o-hafnium(IV) oxide [#29], fluorine substitutional on oxygen complexed with a titanium substitutional on hafnium, charge +2, spin 1/2, on the O site with 3 Hf at a mean 2.10 Å, about C1 symmetry, nucleus: F with 2 Hf at 2.10 to 2.22 Å and 1 Ti at 2.47 Å, part of the defect, 2.77 Å from the atom with the most spin; r2SCAN on HSE06 geometries (remark: the electron may be partly the host's own); site spin magnetisation (Voronoi-cell integration) -0.002 electrons